Simulation summary

crystal & case & method & remark & reacting Mo-N distance at the transition state [Å] & reacting Mo-C distance at the transition state [Å] \\
\hline
amorphous Si3N4 film surface with NH2 and NH site densities of 4.3 and 4.3 nm⁻², respectively & reaction Mo(CO)6 → Mo(CO)5* + CO at a full inhibitor layer of 1,2,4-triazole (bound by triazole + NH2* → C2H2N3* + NH3; 3.4 per nm²), less one molecule per cell,, 1.16 nm² of surface per supercell & r2SCAN+rVV10 & one patch of a glass that a learned potential made; the slab has a lower form & 3.11 & 2.96 \\